[DFT (r2SCAN)] YbPdIn [P-62m]: density of states at the Fermi level = 0.94 per eV per atom
[DFT (r2SCAN)] Ba-Ca-Pd compound Ba3CaPd [Pm-3m]: spectral position of the reflectivity minimum = 480 nm, dip reflectivity R_dip = 30 %
[DFT (r2SCAN)] Y9Al3O2 [P-3m1]: average QTAIM atomic volume of Y = 19.5 Å3, average QTAIM atomic volume of Al = 39.8 Å3, average QTAIM atomic volume of O = 12.7 Å3
[DFT (r2SCAN)] Mg-Fe-Rh compound MgFe5Rh6 [Immm]: iron 3d occupation number per atom = 6.4, Fe 3d-band center vs. E_F (occupied states) = -4.13 eV, rhodium 4d occupation number per atom = 8.5, Rh 4d-band center vs. E_F (occupied states) = -3.17 eV
[r2SCAN+rVV10] SnC2O4 [C2/c], 119Sn Mössbauer spectrum: tin isomer shift referenced to SnO2 or CaSnO3 = 3.59 mm/s, ΔE_Q(Sn) = 1.88 mm/s, V_zz(Sn) = -22.3 ×10²¹ V/m², EFG asymmetry parameter η at the Sn site = 0.35
[DFT (r2SCAN)] Ca2GeSi2 [C2/m]: density of states at the Fermi level = 0.25 per eV per atom
[DFT (r2SCAN)] AcCuMgSe3 [P21/m]: copper 3d occupation number per atom = 9.8, Cu 3d-band center vs. VBM (occupied states) = -2.06 eV, actinium 6d occupation number per atom = 1.9, actinium 5f occupation number per atom = 0.4, Ac 5f-band center vs. VBM (occupied states) = -2.52 eV, selenium 4p occupation number per atom = 4.9
[DFT (r2SCAN)] double perovskite Ca2MgIrO6: K/G = 1.88, longitudinal speed of sound = 6.66 km/s, S-wave velocity V_S = 3.71 km/s, mean sound speed = 4.13 km/s, Debye temp. = 546 K, minimum phonon thermal conductivity = 1.5 W/mK
[DFT (r2SCAN)] Mg-Cu-Ga compound Mg3CuGa12 [P4/mmm] (remark: metallic, and in good metals electrons carry most of the heat): K/G = 9.66, longitudinal speed of sound = 3.46 km/s, S-wave velocity V_S = 1.04 km/s, mean sound speed = 1.19 km/s, Debye temp. = 137 K, minimum phonon thermal conductivity = 0.46 W/mK
[DFT (r2SCAN)] ZrAl2 [P63/mmc]: G = 99.0 GPa, E = 234 GPa, Poisson coefficient = 0.18, ρ = 4.57 g/cm^3, B = 122 GPa, universal anisotropy index (5G_V/G_R + K_V/K_R − 6) = 0.03; vs experiment: ZrAl2 (C14, MgZn2 type Laves phase, P63/mmc): density 4.56 g/cm³ (calculated from X-ray cell)
[DFT (r2SCAN)] Tl2U3O8(TeO3)2 [P-1]: calculated minimum direct band gap = 2.23 eV, calculated band gap including spin-orbit coupling = 1.88 eV
[DFT (r2SCAN)] Sr-Mg-Au-Ga compound Sr3Mg2Au4Ga2 [P-3m1]: Au–Ga nearest-neighbor distance = 2.61 Å, Mg–Au nearest-neighbor distance = 2.73 Å, Sr–Au nearest-neighbor distance = 3.25 Å